Calculated properties

| formula | space group | method | remark | heat of formation [eV atom⁻¹] | measured |
|---|---|---|---|---|---|
| Mn3N | P-6m2 | RPA@PBEsol | doubtful: it includes the strain energy of another functional's geometry | -0.19 | Mn3N (phase not stated): formation enthalpy = -0.338 eV/atom (298 K) |